Simulation summary

* pair of neutral Tc and Pd atoms in vacuum, lowest electronic state found, spin-unrestricted: scalar-relativistic MP2 (remark: unlike r2SCAN's) net unpaired electron count at an internuclear distance of 0.7 Å 5, net unpaired electron count at an internuclear distance of 0.8 Å 5, net unpaired electron count at an internuclear distance of 1 Å 1, net unpaired electron count at an internuclear distance of 1.6 Å 1
* gaseous MgCl(NHtBu), name: (tert-butylamido)chloromagnesium: ωB97M-V//ωB97X-D3(BJ) N 2p component of the MO emptied upon vertical ionization 84 %, C 2p component of the MO emptied upon vertical ionization 8 %, hole-orbital RMS radius (vertical ionisation) 1.4 angstrom
* lone molybdenum atom on a free-standing one-layer 1T-PtSe2 membrane with two Se vacancies, one in each face and as near each other as possible, where it lands: r2SCAN+rVV10 net Bader charge of Mo 0.98 e, Hirshfeld magnetic moment of Mo 2.13 μB, total magnetisation 2 μB, minimum Mo–Pt separation 2.46 angstrom
* CHC(CH)OH adsorbate on Ni(111): r2SCAN+rVV10//rev-vdW-DF2 (remark: the same calculation in rev-vdW-DF2 missed its lab check) formation energy referenced to gas-phase CH4, H2O and H2 3.80 eV
* bare monoclinic WO3(001) substrate, ordered monolayer of the carboxylic acid C13H10O2 (R-COOH → RCOO* + H*, R = biphenyl-4-yl, H* on a surface anion), 1.84 molecules per nm², 1 per cell: BEEF-vdW on rev-vdW-DF2 geometries (remark: not checked against measurements; protons moved, so the layer isn't quite the equation's product) per-molecule reaction energy ΔE_r (from the uncoated surface and gaseous reactant, ΔE_r < 0 favorable) -1.08 eV
* pristine Ru(0001), reaction Ru(C6H6)(chd) → C12H13Ru* + H* (by C-H scission; Ru(C6H6)(chd) = (benzene)(1,3-cyclohexadiene)ruthenium) at a full inhibitor layer of butanethiol (bound by BuSH → C4H9S* + ½ H2; 5.7 per nm²), 1.57 nm² cell, gas at 10 Pa: transition-state theory on optB88-vdW//r2SCAN+rVV10 (remark: not checked against measurements; a surface atom is drawn up, over an unknown barrier; from a constrained structure, not a true saddle; with estimated vibrations) log k (base 10, k in s⁻¹) for the surface reaction from the adsorbed state at 250 °C -53.1
* electron-induced dipolar dissociation of gaseous SnCl4(PH3) into Cl⁻ and SnCl3(PH3)⁺: r2SCAN-D4//ωB97X-D3(BJ) (remark: not checked against measurements) thermochemical reaction threshold ΔE(0 K) 6.85 eV
* Σ5 (210)[001] symmetric tilt grain boundary in CsCl-type RuAl: PBEsol (remark: not checked against measurements) work of separation 3.96 J/m^2
* β-Ga2O3 in C2/m, N on O's site next to interstitial H, charge +1, spin 1/2, on the O site with 3 Ga at a mean 1.87 Å, about C1 symmetry, nucleus: Ga with 3 O at 1.83 to 1.87 Å and 1 N at 1.89 Å, 1.89 Å from the atom with the most spin: HSE06 (remark: this charge is never the stable one) ⁶⁹Ga quadrupolar coupling constant C_Q 15.3 MHz, nuclear quadrupole coupling asymmetry η 0.38, atomic spin population (Voronoi partitioning) -0.001 electrons, site-projected net spin of s character (PAW sphere) -0.007 electrons, p-orbital spin population in the atom's PAW sphere -0.010 electrons, atomic d spin population ρ_d (PAW sphere) 0.009 electrons
* reaction Ru(C4H6)(CO)3(g) → Ru(C4H6)(CO)2(g) + CO(g), ligand: butadiene: ωB97M-V//ωB97X-D3(BJ) (remark: not checked against measurements) bond dissociation energy D_0 1.62 eV
* surface step BH3* + Br* → BH2* + HBr* on the (321) face of molybdenum: rev-vdW-DF2 (remark: not checked against measurements) reaction energy with each species adsorbed separately 2.09 eV
* the gas-phase dissociative ionization e⁻ + PMe2(NEt2) → PMe2 + NEt2⁺ (rearranged) + 2 e⁻: PBE0-D3(BJ)//ωB97X-D3(BJ) (remark: not checked against measurements) thermochemical reaction threshold ΔE(0 K) 7.93 eV
* dimerized Si(100)-(2×1) surface saturated with one H atom per dimer atom, RuO4 adsorbed, 1.18 nm² cell, gas at 10 Pa: transition-state theory on rev-vdW-DF2//r2SCAN+rVV10 (remark: not checked against measurements; a lower, reacted state exists; an electron probably moves on adsorption) log10(equilibrium coverage) of the molecularly adsorbed species at 250 °C, as a fraction of sites and with reactions neglected -8.7
* HfO2 on Si(001) with a SiO2 interlayer, interface 1, the upper (001) face of Si against SiO2: TASK (remark: one small model of the interface; the same calculation in HSE06 missed its lab check) ΔE_V = E_V(Si) − E_V(a-SiO2) 3.73 eV, height of the amorphous SiO2 conduction band edge above that of Si 3.76 eV
* monoclinic hafnium(IV) oxide in P2_1/c, point defect S_O, on the O site with 3 Hf neighbours at a mean 2.08 Å, net spin 0 μB at charge +4 and 1 μB at charge +3, in a metastable form at charge +3: HISS (remark: it has rearranged away from the named sites; the same atoms are lower as another defect; a lower electronic state was found; one charge is never the lowest (negative U); such values missed their lab check) relaxation energy in charge state +4, from the equilibrium geometry of charge state +3 3.17 eV, Huang–Rhys factor S for relaxation in charge state +4 from the geometry of charge state +3 49, effective phonon energy at charge +4, +4/+3 configuration coordinate 63 meV, relaxation energy in charge state +3, from the equilibrium geometry of charge state +4 1.96 eV, Huang–Rhys factor S for relaxation in charge state +3 from the geometry of charge state +4 81, effective phonon energy at charge +3, +4/+3 configuration coordinate 22 meV
* SiFI3 adsorbed on Si-terminated TaSi2(10-12): rev-vdW-DF2 intramolecular F–Si bond length of the adsorbed species 1.60 angstrom, longest Si-I bond length in the adsorbate 2.46 angstrom